DFT results

densified non-crystalline SiO2, one Cl2 molecule, bottleneck geometry for a single cell: centre to nearest atom of the empty glass 1.81 Å, ring composition 9 Si and 9 O, shortest guest–glass separation Cl···O 2.54 Å
functional: rev-vdW-DF2 on r²SCAN+rVV10 geometries
remark: not checked against measurements; the glass is a bond-switching model; for the intact gas, which may also react with the glass
ETS − E_gas for permeation (TS: highest point of the easiest path through the glass, gas: free-gas reference state): 3.35 eV
migration barrier from the lowest-energy site to the highest saddle point on the most favorable path through the glass: 2.88 eV